GGA-PBEsol predicts that monoclinic Tl2HfBr2I4 (C2/m) has a volume of 35.9 Å³/atom.

PET-OMAD-S (machine-learned potential) predicts that Hf2Rh6C (Fm-3m) has a volume of 13.8 Å³/atom.

MACE-MPA-0 (machine-learned potential) gives Hf2Rh2Au (P4/mbm) a volume of 17.9 Å³/atom.

r2SCAN+SOC gives cubic LiNbRhIn (F-43m) a volume of 15.7 Å³/atom.

r2SCAN+D3(BJ) gives Mo3WSe4S4 (Cm) a volume of 19.3 Å³/atom.

GGA-PBEsol predicts that rhombohedral La6Al7 (R-3m) has a volume of 24.3 Å³/atom.

rVV10 gives hexagonal VSe2 (P-6m2) a volume of 20.9 Å³/atom.

HSE06 predicts that monoclinic ordered ZnGeP1.5As0.5 (C2) has a volume of 20.7 Å³/atom.